According to r2SCAN meta-GGA, 6H-perovskite Ir2ZrBa3O9 has a DOS at the Fermi level of 0.053 per eV per atom.

At the r2SCAN meta-GGA level, LaNiCuGa (R3m) shows a DOS at the Fermi level of 0.66 per eV per atom.

According to r2SCAN meta-GGA, CrBeY3S7 (P63, No. 173) has a largest spin magnetic moment in an atom-centered sphere of 2.63 Bohr magnetons, a mean spin splitting ⟨ΔEs⟩ of the filled bands (topmost 1 eV) of 0.015 eV, a splitting between spin-up and spin-down bands averaged over the bottom 1 eV of empty states of 0.019 eV and an energy difference E_non-AM − EAM between the most stable non-altermagnetic and altermagnetic orders of 0.0 meV per magnetic atom.

According to r2SCAN meta-GGA, Zr6Co5Ru (Cmmm) has a volume magnetization μ0M of 0.30 T and an electron spin polarisation at εF of 59 %.

According to r2SCAN meta-GGA, NpSc2K2O6 (C2/m, No. 12) has a minimum scandium–oxygen bond distance d_min of 2.12 Å, a minimum neptunium–oxygen bond distance d_min of 2.22 Å and a minimum potassium–oxygen bond distance d_min of 2.71 Å.

According to r2SCAN meta-GGA, PtIr2Fe (C2/m, No. 12) has a net spin moment of 0.00 μB per atom.

At the r2SCAN meta-GGA level, Pd14AuGe (Amm2) shows a net spin moment of 0.21 μB per atom.

At the r2SCAN meta-GGA level, Y7Fe4C9 (C2/m) shows an elastic stiffness constant C46 of -8.9 GPa.

At the r2SCAN meta-GGA level, Hf2Zr2Pd (C2/m) shows an average volume of hafnium atoms by Bader partitioning of 20.9 Å3, an average volume of zirconium atoms by Bader partitioning of 18.9 Å3 and an average volume of palladium atoms by Bader partitioning of 24.0 Å3.

According to r2SCAN+rVV10, Ca4S3Cl2 (C2/m) has a VB1–VB2 splitting of 0.00 eV.

At the r2SCAN meta-GGA level, Zr3Mg5 (P4/mmm, No. 123) shows an absorption cross section per unit volume of a small sphere in water from 400 to 700 nm of 11 μm²/μm³ and an absorption cross section per unit volume of a small sphere in water from 700 to 1350 nm of 2.2 μm²/μm³.

According to r2SCAN meta-GGA, Mg7Y (Fm-3m, No. 225) has a Re εr at 633 nm wavelength of -11 and an imaginary relative permittivity (2nk) at 633 nm of 12.